According to DFT-r2SCAN, a neutral vacancy on the indium sublattice (V$_{In}$) (site 1 of 2) in FeRh$_4$ZnIn$_2$ (P4/mmm, no. 123) (32-atom cell, from the pure elements) has an energy of formation of 3.19 eV. At the DFT-PBEsol level, a neutral vacancy on the tin sublattice (V$_{Sn}$) in WMoSn (I4/mmm, no. 139) (30-atom cell, from the pure elements) shows an energy of formation of 2.40 eV. At the DFT (LDA) level, a neutral vacancy on the magnesium sublattice (V$_{Mg}$) (site 6 of 7) in Mg$_7$ZnO$_8$ (Cm, no. 8) (32-atom cell, from the pure elements) (remark: doubtful: it includes the strain energy of another functional's geometry) shows an energy of formation of 8.90 eV. At the DFT-r2SCAN level, a neutral native yttrium interstitial (Y$_{i}$) in Y$_6$Bi$_2$Sb$_3$Te (C2/m, no. 12) (36-atom cell, from the pure elements) shows an energy of formation of 4.23 eV.